Calculated properties

r²SCAN gives Sr₃Y₃ScS₈ [R3̄m] a mean Bader charge (Sr) of 1.46 e, a mean Bader charge (Y) of 1.92 e, a mean Bader charge (Sc) of 1.83 e and a mean Bader charge (S) of -1.50 e.